First-principles data

BaSrFeBiO6 in F-43m, -0.5% uniaxial strain along [110]; PET-OMat-S (machine-learned potential) (remark: not the ground state); energy relative to the unstrained cell 0.189 meV/atom; uniaxial stress, positive in tension -0.849 GPa
Ni6InAs in P4/mmm, +2.4% biaxial strain in the (100) plane, other dimensions held; MACE-MPA-0 (machine-learned potential); energy relative to the unstrained cell 15.39 meV/atom; mean in-plane stress, positive in tension 7.732 GPa
GeBi3SbTe7 in P3m1, -2.4% uniaxial strain along [11-20]; rev-vdW-DF2; energy relative to the unstrained cell 3.201 meV/atom; uniaxial stress, positive in tension -1.294 GPa
ordered W0.5Mo0.5O3 in P4cc, -1% biaxial strain in the (001) plane; GGA-PBEsol; energy relative to the unstrained cell 1.874 meV/atom; mean in-plane stress, positive in tension -1.693 GPa